{"formula": "Ti5Si3", "sg": "P6_3/mcm", "case": "vacancy-mediated potassium diffusion, substitutional on the Ti site, paired with V_Ti", "xc": "PBEsol on r2SCAN geometries", "remark": "not checked against measurements; activation energies built on it missed their lab check", "activation energy for migration in the [001] direction [eV]": 2.84, "upper-bound activation energy for migration in three dimensions [eV]": 3.99, "peak energy of the highest impurity–vacancy exchange step, measured from the most strongly bound impurity–vacancy pair [eV]": 2.84}
{"formula": "NbB2", "sg": "P6/mmm", "case": "vanadium diffusing interstitially", "xc": "r²SCAN", "remark": "not checked against measurements; the ideal crystal is unstable in this method", "activation energy for migration within the (001) plane [eV]": 1.34, "activation energy for migration in three dimensions [eV]": 2.00, "formation energy of the highest transition state for V migration, referenced to bulk V [eV]": 9.30, "relative energy of the true interstitial configuration, referenced to the most stable configuration with the atom on a host site [eV]": 0.99, "migration barrier for purely interstitial diffusion, without occupying a host lattice site [eV]": 0.35}
{"formula": "ScAl", "sg": "Pm-3m", "case": "vacancy-mediated potassium diffusion, substitutional on the Al site, paired with V_Al", "xc": "r²SCAN", "remark": "not checked against measurements; the whole cell distorts, so it may depend on the cell's size; activation energies built on it missed their lab check", "activation energy for migration in three dimensions [eV]": 2.87, "peak energy of the highest impurity–vacancy exchange step, measured from the most strongly bound impurity–vacancy pair [eV]": 2.87}
{"formula": "Ru2Al3", "sg": "I4/mmm", "case": "vacancy-mediated zinc diffusion, substitutional on the Al site, paired with V_Al", "xc": "optB86b-vdW on r2SCAN geometries", "remark": "not checked against measurements; an upper bound; activation energies built on it missed their lab check", "activation energy for migration within the (001) plane [eV]": 0.79, "upper-bound activation energy for migration in three dimensions [eV]": 3.00, "peak energy of the highest impurity–vacancy exchange step, measured from the most strongly bound impurity–vacancy pair [eV]": 0.40}
{"formula": "TiN", "sg": "Fm-3m", "case": "Y migration by the vacancy mechanism, on Ti's site, paired with a vacancy of Ti", "xc": "optB86b-vdW on r2SCAN geometries", "remark": "not checked against measurements; activation energies built on it missed their lab check", "activation energy for migration in three dimensions [eV]": 3.62, "peak energy of the highest impurity–vacancy exchange step, measured from the most strongly bound impurity–vacancy pair [eV]": 3.59}
{"formula": "diffusion of the pair of substitutional In and a vacancy on Al sites along the Σ5 (310)[001] symmetric tilt grain boundary in L12 Al3Sc", "xc": "PBEsol", "remark": "not checked against measurements", "energy barrier to migration along [001] [eV]": 1.25, "energy barrier to migration along [1-30] [eV]": 2.22, "lowest activation energy for migration along the boundary minus that in the bulk [eV]": 0.20, "migration barrier in the easiest direction minus the bulk's, plus the segregation energy [eV]": -1.12}
{"formula": "cubic BAs", "case": "titanium diffusing interstitially, path: the lowest for long-range travel, charge +1", "xc": "HSE06", "remark": "a change of spin could lower the barrier; not checked against measurements", "barrier height for migration [eV]": 3.42, "migration volume ΔVm = ∂Em/∂P [Å^3]": 6.3, "minimum ∂Em/∂ε_biax over orientations, (001) plane, tensile strain positive [meV/%]": -94, "strain derivative of the migration barrier for biaxial strain in the (001) plane (tensile positive), maximum over orientations [meV/%]": -71, "minimum strain derivative of the migration barrier over orientations, uniaxial stress along [110] (tensile strain positive) [meV/%]": -121, "maximum strain derivative of the migration barrier over orientations, uniaxial stress along [110] (tensile strain positive) [meV/%]": 52}
{"formula": "NiSi", "sg": "Pnma", "case": "cadmium diffusing interstitially, cell setting with b < a < c", "xc": "PBEsol on r2SCAN geometries", "remark": "not checked against measurements", "activation energy for migration in the [010] direction [eV]": 2.22, "activation energy for migration in three dimensions [eV]": 2.58, "formation energy of the highest transition state for Cd migration, referenced to bulk Cd [eV]": 5.69}
{"formula": "HfN", "sg": "Fm-3m", "case": "gallium diffusing interstitially", "xc": "r²SCAN", "remark": "not checked against measurements; a lower path may be missing", "activation energy for migration in three dimensions [eV]": 3.60, "formation energy of the highest transition state for Ga migration, referenced to bulk Ga [eV]": 12.03, "migration barrier for purely interstitial diffusion, without occupying a host lattice site [eV]": 0.46}
{"formula": "NbN", "sg": "P-6m2", "case": "vacancy-mediated lithium diffusion, substitutional on the Nb site, paired with V_Nb", "xc": "optB86b-vdW on r2SCAN geometries", "remark": "not checked against measurements; activation energies built on it missed their lab check", "activation energy for migration within the (001) plane [eV]": 2.16, "upper-bound activation energy for migration in three dimensions [eV]": 3.83, "peak energy of the highest impurity–vacancy exchange step, measured from the most strongly bound impurity–vacancy pair [eV]": 0.43}
{"formula": "diffusion of the pair of substitutional C and a vacancy on Si sites along the Σ11 (113)[1-10] symmetric tilt grain boundary in fluorite CoSi2", "xc": "RPBE", "remark": "not checked against measurements; a lower path may exist", "energy barrier to migration along [1-10] [eV]": 1.55, "energy barrier to migration along [33-2] [eV]": 1.99, "lowest activation energy for migration along the boundary minus that in the bulk [eV]": 0.25, "migration barrier in the easiest direction minus the bulk's, plus the segregation energy [eV]": -1.57}
{"formula": "Ag", "sg": "Fm-3m", "case": "Sb migration by the vacancy mechanism, on Ag's site, paired with a vacancy of Ag", "xc": "optB86b-vdW on r2SCAN geometries", "remark": "not checked against measurements", "activation energy for migration in three dimensions [eV]": 0.68, "peak energy of the highest impurity–vacancy exchange step, measured from the most strongly bound impurity–vacancy pair [eV]": 0.52, "solute–vacancy binding energy (positive = attractive) [eV]": 0.18}
{"formula": "TiSi2", "sg": "Cmcm", "case": "vacancy-mediated calcium diffusion, substituting for Si, with an Si vacancy partner, cell setting a < c < b", "xc": "optB86b-vdW on r2SCAN geometries", "remark": "not checked against measurements; activation energies built on it missed their lab check", "activation energy for migration in the [100] direction [eV]": 1.76, "upper limit of the migration energy within the (010) plane [eV]": 1.88, "upper-bound activation energy for migration in three dimensions [eV]": 3.16, "peak energy of the highest impurity–vacancy exchange step, measured from the most strongly bound impurity–vacancy pair [eV]": 1.76}
{"formula": "Ni2Al3", "sg": "P-3m1", "case": "Bi migration by the vacancy mechanism, on Al's site, paired with a vacancy of Al", "xc": "RPBE on r2SCAN geometries", "remark": "not checked against measurements; an upper bound; activation energies built on it missed their lab check", "activation energy for migration within the (001) plane [eV]": 1.68, "upper-bound activation energy for migration in three dimensions [eV]": 2.23, "peak energy of the highest impurity–vacancy exchange step, measured from the most strongly bound impurity–vacancy pair [eV]": 0.81}
{"formula": "Ta2C", "sg": "P-3m1", "case": "vacancy-mediated beryllium diffusion, substitutional on the Ta site, paired with V_Ta", "xc": "r²SCAN", "remark": "not checked against measurements; activation energies built on it missed their lab check", "activation energy for migration within the (001) plane [eV]": 3.39, "upper-bound activation energy for migration in three dimensions [eV]": 5.26, "peak energy of the highest impurity–vacancy exchange step, measured from the most strongly bound impurity–vacancy pair [eV]": 1.34}
{"formula": "ZrC", "sg": "Fm-3m", "case": "Li migration by the interstitial mechanism", "xc": "r²SCAN", "remark": "not checked against measurements", "activation energy for migration in three dimensions [eV]": 1.45, "formation energy of the highest transition state for Li migration, referenced to bulk Li [eV]": 4.58}